crystal; system; functional; remark; change in vacuum-level discontinuity on dopant incorporation (surface with positive polarization charge minus surface with negative polarization charge) [eV]
slab model of the orthorhombic Pca21 ZrO2 (111) surface (free-standing, 6 cation layers); polar axis c, with 1 × (OH⁻ added on the positive face and H⁺ added on the negative face), doped with 2 La for Zr and 1 O vacancy per 46 Å² cell, dopants in the outermost cation layer at the polarization's negative face; LDA on r2SCAN+rVV10 geometries; "not checked against measurements; includes a lasting rearrangement of the host; sensitive to the arrangement of H"; 0.58